Within r²SCAN, the Sc5Si3/SiGe(100) interface is found to have a γ_int of 0.60 J m-2. Within r2SCAN+rVV10 with HSE06 band edges, P4/nmm SrTiN2(001) grown on Pnma SrSnO3(010) is found to have a valence-band edge of SrTiN2 above that of SrSnO3 of 1.82 eV and a conduction-band edge of SrTiN2 above that of SrSnO3 of 0.17 eV. crystalline Zr3MoC4 on an a-Al2O3 substrate, with 2 O/nm² at the interface was studied in r2SCAN with HSE06 band edges (remark: a learned potential made the glass; doubtful), where its φ_Bp equals 4.503 eV. crystalline Cr on amorphous ZrO2 with 2 O/nm² between them was studied in r2SCAN with HSE06 band edges (remark: a learned potential made the glass; doubtful), where its φ_Bp equals 3.849 eV. P63/m Ba4Ta2O9(10-10) on C2/m Al2O3(100) was studied in r2SCAN+rVV10 with HSE06 band edges, where its valence-band edge of Ba4Ta2O9 above that of Al2O3 equals 1.10 eV and its conduction-band edge of Ba4Ta2O9 above that of Al2O3 equals 0.06 eV. Within r2SCAN+rVV10, 1L-HfSSe/1L-MoS2 is found to have an interlayer adhesion energy of 15.77 meV/Å², an interlayer separation of 3.421 Å and an interface dipole of 0.002 eV. P-3m1 Sb2Te(0001) on a Pnma Sb2S3(100) substrate was studied in r2SCAN+rVV10 with HSE06 band edges (remark: this method failed a lab check: a barrier's change between two metals on one substrate), where its φ_Bn equals 0.68 eV and its φ_Bp equals 1.11 eV. Within r2SCAN+rVV10 with HSE06 band edges, P-4m2 InGaP2(112) [zincblende (110)] grown on P-4m2 HgCdTe2(100) [zincblende (110)] is found to have a valence-band edge of InGaP2 above that of HgCdTe2 of -0.11 eV and a conduction-band edge of InGaP2 above that of HgCdTe2 of 1.24 eV. Within r2SCAN with HSE06 band edges, the Nb/β-Ga2O3(100) interface (remark: this method failed its lab check) is found to have a φ_Bn of 0.16 eV and a φ_Bp of 4.03 eV. the NbB/InAlP2(001) interface was studied in r2SCAN with HSE06 band edges (remark: this method failed its lab check), where its φ_Bn equals 1.10 eV and its φ_Bp equals 1.14 eV. Within r2SCAN+rVV10, a film of Fm-3m Cu(100) on C2/c LuNbO4(010) is found to have a d_min (film–substrate) of 2.05 Å and an interface dipole of 0.57 eV. Within r2SCAN+rVV10, Cu(111) on Ta-ended TaN(10−12) (tungsten carbide structure) is found to have an interfacial cleavage energy of 3.70 J m-2, a W_adh (upper limit 2 × metal surface energy) of 3.70 J m-2, a wetting angle of 4 deg and an interface spacing of 1.89 Å.